## WMoSi4 (C2/m), (100) surface, 15.6 Å film
PET-MAD-S 1.6 (machine-learned potential) results
specific surface energy: 2.1 J m-2

## indium gallium arsenide (InGaAs₂) (P3m1, No. 156), (112̄0) surface, 6.3 Å thick film
LDA results
remark: doubtful: it includes the strain energy of another functional's geometry
specific surface energy: 0.6 J m-2

## TiMoC (I-4m2), (100) surface, 8.5 Å film
r2SCAN results
specific surface energy: 2.2 J m-2

## AgAl3 (C2/m), (001) surface, 14.4 Å film
EAM (force field) results
specific surface energy: 1.0 J m-2